First-principles data

PBEsol ΔSCF on r²SCAN+rVV10 geometries gives a surface O atom (bonded to 2 Hf, and to C of the adsorbate; 2.3 Å below the adsorbate-free surface's top heavy atom) beside intact adsorbed CF2 on OH-terminated amorphous HfO2 (6.7 OH nm⁻²) (coverage 0.84 per nm²) (remark: its lab check passed, but had no case like this; one small patch, and a learned potential made the glass; partly dissociated, with a bond stretched by over 18%; at best metastable, as a reacted form is lower; a bond of the surface opens) an O 1s BE (vs. E_vac of the adsorbate-free surface, one-point calibration to experiment) of 536.20 eV and an O 1s binding energy shift relative to the substrate peak of 1.69 eV. r²SCAN ΔSCF on r²SCAN+rVV10 geometries gives an O atom (in CH5OSi; bonded to H and Si; accepting an H bond from O) of the adsorbed product of the step O-SiHMe(OEt)* + H2O → O-SiHMe(OH)* + EtOH (earlier: SiHMe(OEt)2 binds at O-H and loses OEt as EtOH) on amorphous SiO2 with 4.1 OH per nm² (coverage 0.69 per nm²) (remark: its lab check passed, but had no case like this; one small patch, and a learned potential made the glass; the surface is metastable, as it has a lower form; the product may have lower forms) an O 1s BE (vs. E_vac of the adsorbate-free surface, one-point calibration to experiment) of 538.74 eV, an O 1s binding energy shift relative to the substrate peak of 0.53 eV, an O 1s BE shift from the substrate line (initial-state part only) of 0.14 eV and a core-hole screening contribution to the O 1s BE shift relative to the substrate signal of 0.39 eV. r²SCAN ΔSCF on r²SCAN+rVV10 geometries gives a surface O atom (bonded to H and Zn, and to Zr of the adsorbate; donating an H bond to O; level with the adsorbate-free surface's top heavy atom; one of 2 alike) beside the adsorbed product of the step O-H* + ZrCl4 → O-ZrCl3* + HCl on hydroxylated wurtzite ZnO(10-10) with 3.0 terminal OH, 3.0 bridging OH and 3.0 H2O per nm² (coverage 0.75 per nm²) (remark: its lab check passed, but had no case like this; the product may have lower forms) an O 1s BE (vs. E_vac of the adsorbate-free surface, one-point calibration to experiment) of 535.93 eV, an O 1s binding energy shift relative to the substrate peak of 0.98 eV, an O 1s BE shift from the substrate line (initial-state part only) of 0.07 eV and a core-hole screening contribution to the O 1s BE shift relative to the substrate signal of 0.91 eV.